* ferroelectric o-phase (Pca21) Hf0.5Zr0.5O2 (001) layer between two grounded Zr-terminated ZrB2 (0001) contacts, 8 cation planes thick, ordered alloy, AlB2-type ZrB2 strained to fit the film, abrupt single-domain model, polarization counted from cubic fluorite, polarized from bottom to top, with one O moved from the film's outermost layer into the electrode at the bottom interface, one per 79 Å², neutral cell, planes counted from the interface that the polarization points away from: r2SCAN+rVV10 (remark: not checked against measurements; the film became distorted at an interface) out-of-plane polar cation–anion displacement δz in cation plane 2 0.24 Å, out-of-plane polar cation–anion displacement δz in cation plane 3 0.26 Å, out-of-plane polar cation–anion displacement δz in cation plane 4 0.26 Å, out-of-plane polar cation–anion displacement δz in cation plane 5 0.26 Å, out-of-plane polar cation–anion displacement δz in cation plane 6 0.26 Å, out-of-plane polar cation–anion displacement δz in cation plane 7 0.17 Å